Computed values

When cleavage through a sheet of V on Al sites in the (111) plane of Al (space group Fm-3m) (3.63 V per nm² or 1 per 4 primitive cells of the plane, neutral cell, cut between atomic planes 2.30 Å apart) is calculated with PBEsol on rescaled r2SCAN geometries (remark: not checked against measurements; may be of another magnetic state), the change in the rigid work of separation per V atom (from the pure crystal's) is 0.61 eV, the peak traction (in rigid separation, estimated at r2SCAN's peak opening) is 14.9 GPa and the relative change in the peak traction (from the pure crystal's, estimated at r2SCAN's peak opening) is 22.6 %.